Calculated properties

CsSrI$_{3}$ [Pnma] / diffusion Monte Carlo on cohesion (with LDA's fixed nodes) / DMC atomization energy per atom 3.23 eV atom⁻¹